Calculated properties

## amorphous HfO$_2$ surface with an OH density of 6.7 nm⁻², reaction O-[C5H10F3Si]* + Hf(NMe2)4 → O-Hf(NMe2)3* + [C5H10F3Si]NMe2 (Hf(NMe2)4 = tetrakis(dimethylamido)hafnium) at a full inhibitor layer of (dimethylamino)dimethyl(3,3,3-trifluoropropyl)silane (bound by SiMe2(C2H4CF3)(NMe2) + H* → SiC5H10F3* + C2H7N; 1.7 per nm²), A = 1.19 nm² per cell
optB88-vdW//r2SCAN+rVV10 results
remark: not checked against measurements; an unconfirmed saddle; one patch of a glass that a learned potential made; other bonds change too
E$_{TS}$ relative to the separated reactants: 0.22 eV
ΔE‡ (from the adsorbed state): 1.27 eV

## bare (111) face of copper, tricarbonyl(trimethylenemethane)ruthenium adsorbed on a full inhibitor layer of HCOOH (bound by HCOOH → CHO2* + ½ H2; 6.7 per nm²), 1.48 nm² periodic slab, gas held at 10 Pa
transition-state theory on rev-vdW-DF2//r2SCAN+rVV10 results
remark: not checked against measurements; with estimated vibrations
log₁₀ of the equilibrium fractional surface coverage of the undissociated molecule at 250 °C, reactions excluded: -10.3

## bare W(110), reaction MoO2(acac)2 → C10H13MoO6* + H* (by C-H scission; MoO2(acac)2 = bis(acetylacetonato)dioxomolybdenum) at a full inhibitor layer of butanethiol (bound by BuSH → C4H9S* + ½ H2; 6.1 per nm²), less one molecule per cell,, 1.48 nm² cell
r2SCAN+rVV10 results
remark: an unconfirmed saddle; the reference layer relaxed to a lower form
reacting C···H separation at the transition state: 1.60 Å
reacting H···W separation at the transition state: 1.86 Å
reacting C···W separation at the transition state: 2.51 Å

## methylated amorphous SiO2 (a model of SiOCH), with 2.8 Si-CH3 and 1.4 OH per nm², carrying the product of O-H* + Ru(acac)2(CO)2 → O-Ru(acac)(CO)2* + Hacac, reaction Ru(acac)(CO)2* + H2 → RuH(CO)2* + Hacac, A = 1.45 nm² per cell
ωB97M-V//r2SCAN+rVV10 results
remark: not checked against measurements; one patch of a glass that a learned potential made; the slab may have a lower form
ΔE‡ (from the adsorbed state): 0.96 eV
E$_{TS}$ relative to the separated reactants: 0.43 eV
reaction energy with the products still adsorbed, referenced to the separated reactants: -0.78 eV
ΔE, separated reactants → separated products: 0.79 eV
net reaction energy with reactants and products at infinite separation and the surface annealed: 0.66 eV
desorption energy E$_{des}$ of the gas-phase product: 1.57 eV